Computed values

[r²SCAN] Cu₉O₁₄Se₄Cl₆ [C2/m, no. 12]: electron density of states mass = 3.0 m_e, effective density of conduction states at 300 K = 1.3e+20 per cm³, distance to the next conduction band of its spin = 0.17 eV, hole mass = 3.8 m_e, hole density of states mass = 6.5 m_e, effective density of valence states at 300 K = 4.2e+20 per cm³
[r²SCAN] PbCaSr [Pnma, no. 62]: bulk over shear modulus = 1.47, longitudinal sound speed = 3.32 km/s, transverse sound speed = 1.98 km/s, mean sound speed = 2.20 km/s, Debye temperature = 199 K, minimum lattice thermal conductivity = 0.37 W/(m K)
[r²SCAN] Zn₂CuCa₈ [C2/m, no. 12] (remark: metallic, and in good metals electrons carry most of the heat): bulk over shear modulus = 2.10, longitudinal sound speed = 3.99 km/s, transverse sound speed = 2.16 km/s, mean sound speed = 2.41 km/s, Debye temperature = 227 K, minimum lattice thermal conductivity = 0.46 W/(m K)
[r²SCAN] BaInTaO5 [C2/c]: mean Bader charge (Ba) = 1.63 e, mean Bader charge (In) = 1.88 e, mean Bader charge (Ta) = 3.05 e, mean Bader charge (O) = -1.31 e